First-principles data

PBEsol predicts that Si: silicon with 2 C, 1 Ge and 1 H added, and 1 Si removed, in charge state −1, structure 0996c1 has an energy relative to the starting structure of -0.34 eV.